MoMnIrSi in Imm2 / AM05 (remark: doubtful) / electronic DOS in a window of about ±0.4 eV centered on the Fermi energy 0.410 states/eV per atom / spin polarization near EF 26.85 % / highest spin moment of any atom 2.589 μ_B
HgB2Si8N8 in P-3m1 / LDA / electronic DOS in a window of about ±0.4 eV centered on the Fermi energy 0.458 states/eV per atom
GaAl2Zn6V3 in #12, pressurized to 4 GPa / HSE06 / electronic DOS in a window of about ±0.4 eV centered on the Fermi energy 0.227 states/eV per atom
TiZr4HfN6 in #99 / OFR2 / electronic DOS in a window of about ±0.4 eV centered on the Fermi energy 0.358 states/eV per atom
ordered VSe1.5Te0.5 in #187 / LDA / electronic DOS in a window of about ±0.4 eV centered on the Fermi energy 0.723 states/eV per atom / spin polarization near EF -11.70 % / highest spin moment of any atom 0.683 μ_B
Cu3Au3Ti2ZrHf3 in #35, -1.2% strain applied along the [001] axis / HSE06 / electronic DOS in a window of about ±0.4 eV centered on the Fermi energy 0.418 states/eV per atom / E_strain 1.040 meV/atom / σ (uniaxial, tension positive) -1.603 GPa
CuO in Pnma / HSE06+D3(BJ) / electronic DOS in a window of about ±0.4 eV centered on the Fermi energy 0.374 states/eV per atom / highest Γ-point phonon frequency of the simulation cell 587.8 cm-1
Ag5CuHf6 in #35 / v2-sregTM / electronic DOS in a window of about ±0.4 eV centered on the Fermi energy 0.515 states/eV per atom